Computed values

Formula, Space group, System, Method, Remark, Result, expt.
YHfZn₆, "P6̄m2, no. 187", -, r²SCAN, -, lattice parameter a 5.985 Å; unit-cell edge length c 4.335 Å; mass density 8.145 g/cm³; mean nearest-neighbor separation 2.731 Å; mean nearest-neighbour (NN) distance of hafnium for a coordination number of 12 2.911 Å, -
Co2NiCuAl4, P4mm, "Mn substituting for Ni, 1 in 4", r²SCAN, doubtful, lattice parameter a 2.860 Å; unit-cell edge length c 11.59 Å; average distance from the dopant site to its 8 nearest neighbors 2.472 Å; atomic volume change ΔΩ/Ω0 0.285 %, -
Y3NiAl3, P-1, "Au substituting for Ni, 1 in 4", MACE-MPA-0 (machine-learned potential), -, substitution energy E_sub -0.73 eV, -
ordered In₀.₅Ga₀.₂₅Al₀.₂₅P, "I4̄2m, no. 121", "mercury dopant on an aluminum site (Hg_Al), substituted fraction x = 1/4", HSE06, -, calculated widest DOS gap near the Fermi level EF 1.814 eV; calculated HOMO-LUMO energy gap ΔEHL 0.000 eV, "undoped In0.5Ga0.25Al0.25P (alloy, F-43m): band gap = 2.25 eV (disordered alloy, at direct-indirect crossover composition)"
Ni2GeO4, I41/amd, "Fe substituting for Ni, 1 in 8", r²SCAN, -, lattice parameter a 5.834 Å; unit-cell edge length c 8.251 Å; average distance from the dopant site to its 6 nearest neighbors 2.087 Å; atomic volume change ΔΩ/Ω0 0.873 %, -
ZrAuAl₂, "P4/mmm, no. 123", "zinc dopant on an aluminum site (Zn_Al), substituted fraction x = 1/16", WC, doubtful: it includes the strain energy of another functional's geometry, substitution energy E_sub 0.43 eV, -
SrSi2-type barium silicide, -, "neutral potassium interstitial (Kᵢ), 24-atom host supercell", LAK, -, calculated HOMO-LUMO energy gap ΔEHL 0.000 eV, -
WMo₂O₈, -, "neutral oxygen vacancy (V_O) (2-fold site) in a sheet, 33-atom host supercell", optPBE-vdW, -, DOS within ~0.4 eV of EF 0.275 states/eV per atom, -
Rb₃HCl₂, "P3̄m1, no. 164", -, PET-OMAD-S (machine-learned potential), -, formation energy from the elements -1.37 eV/atom, -
V₄AuCuC₂, "P6̄m2, no. 187", "(112̄0) surface plane, 5.8 Å slab", HSE06, doubtful: it includes the strain energy of another functional's geometry, surface energy 2.54 J m-2, -
Ta₄Mo₄S₂Se₁₃I, "Cm, no. 8", -, LDA, -, DOS within ~0.4 eV of EF 0.456 states/eV per atom, -
V₄WRu, -, "slab model of the (110) surface, ca. 8 Å thick, outermost ruthenium exchanged for rhodium", PBEsol, -, DOS within ~0.2 eV of EF 0.988 states/eV per atom; spin polarisation near the Fermi level -3.83 %; maximum site-projected spin moment 0.255 μ_B, -
ZrTe₂ (zirconium(IV) telluride), "P6₃mc, no. 186", "arsenic dopant on a tellurium site (As_Te) (site 2 of 2), substituted fraction x = 1/16", LDA, "doubtful: the average over energy may be far from the value at the Fermi level itself, and can even change the other way", DOS within ~0.4 eV of EF 0.313 states/eV per atom, -
delafossite AgInO2, R-3m, "Sb substituting for Ag, 1 in 7", HSE06, "doubtful: differences from other cells or methods may come from unequal k-meshes, smearings or other settings", maximum site-projected spin moment 0.842 μ_B, -
BaPdInSn₂, -, "slab model of the (100) surface, slab thickness of about 10 Å, indexed in the ordered cell, In atoms nearest the surface replaced with Ga", PBEsol, -, DOS within ~0.2 eV of EF 0.596 states/eV per atom, -
RbGa₂F₇, "Cmmm, no. 65", -, SevenNet-l3i5 (machine-learned potential), -, volume 13.2 Å3/atom, -
CaGa2SiN4, I-42m, "neutral N interstitial, 32-atom cell", r²SCAN, -, net spin magnetization integrated over the cell 1 μ_B; maximum site-projected spin moment 0.351 μ_B, -
beta1-Cu₃Al, "Fm3̄m, no. 225", "cadmium dopant on an aluminum site (Cd_Al), doped with 12.5% cadmium", r²SCAN, -, DOS within ~0.4 eV of EF 0.262 states/eV per atom, -
Ta2Mo3S5Se5, P1, "Sb substituting for Mo (next to 4 S and 2 Se), 1 in 6", rVV10, -, substitution energy E_sub 3.94 eV, -
V₃N₂, "R3̄c, no. 167", "(0001) surface plane, 4.7 Å slab", PBEsol, -, surface energy 3.01 J m-2, -
TaRu2In, P4/mmm, "Sn substituting for In, 1 in 8", MACE-MPA-0+D3(BJ) (machine-learned potential), -, substitution energy E_sub -0.06 eV, -
Ag₆Al, "R3̄, no. 148", -, LDA, doubtful: it includes the strain energy of another functional's geometry, formation energy from the elements -0.05 eV/atom, -
ordered Ti₅Ge₁.₅Si₁.₅, "Amm2, no. 38", "antimony dopant on a silicon site (Sb_Si) (site 2 of 2), substituted fraction x = 1/6", r²SCAN, -, DOS within ~0.4 eV of EF 0.684 states/eV per atom, -
SmCo₂Si₂, "I4/mmm, no. 139", "(101) surface plane, 10.8 Å slab", PBEsol, -, net magnetization 1.14 μ_B/atom, -